Simulation summary

compound & symmetry & case & method & substitution energy [eV] \\
\hline
ordered Si0.5Ge0.5 & P1, No. 1 & Mn incorporated on the Si sublattice (site 5 of 5), sublattice concentration 1/15 & PET-OMat-S (machine-learned potential) & 1.75 \\